* an O vacancy with added F near the interface of amorphous Al2O3 on amorphous SiO2, 0.5 Å into the amorphous Al2O3 from interface 2: HSE06 (remark: one site in one model; this method missed its lab check) transition level above valence band of amorphous Al2O3 (+1/-1) 4.64 eV